Simulation summary

Cs2MgSe2 (space group Ibam) by r²SCAN+rVV10 => stiffness coefficient c11 30.7 GPa, stiffness coefficient c12 17.7 GPa, stiffness coefficient c13 13.3 GPa, stiffness coefficient c22 39.5 GPa, stiffness coefficient c23 8.3 GPa, stiffness coefficient c33 49.9 GPa